P21/c ZrO2 with 6.25% of the cations replaced by C, stress-free, one quasi-random Zr30C2O64 cell
functional: r²SCAN+rVV10
remark: not checked against measurements
shortest pseudocubic lattice parameter: 5.166 Å
intermediate axis length of the pseudocubic unit cell: 5.179 Å
max(apc, bpc, cpc): 5.328 Å

antipolar orthorhombic HfO2 (space group Pbca) in which yttrium and scandium substitute for 3.12% and 3.12% of the cations, respectively, and 1.56% of the oxygen sites are left empty to compensate, stress-free, one quasi-random Hf30YScO63 cell
functional: r²SCAN+rVV10
remark: not checked against measurements
shortest pseudocubic lattice parameter: 5.003 Å
intermediate axis length of the pseudocubic unit cell: 5.069 Å
max(apc, bpc, cpc): 5.224 Å

monoclinic (P21/c) Hf0.5Zr0.5O2, clamped to the polar phase's (011) plane at 0% biaxial strain, in its own lowest orientation, one quasi-random Hf16Zr16O64 cell
functional: r²SCAN+rVV10
remark: not checked against measurements
shortest pseudocubic lattice parameter: 5.098 Å
intermediate axis length of the pseudocubic unit cell: 5.250 Å
max(apc, bpc, cpc): 5.400 Å

tetragonal P42/nmc ZrO2 with Lu and Nb substituting 3.12% and 3.12% of the cations, respectively, stress-free, one quasi-random Zr30LuNbO64 cell
functional: DFT-PBEsol
remark: not checked against measurements
shortest pseudocubic lattice parameter: 5.070 Å
intermediate axis length of the pseudocubic unit cell: 5.074 Å
max(apc, bpc, cpc): 5.181 Å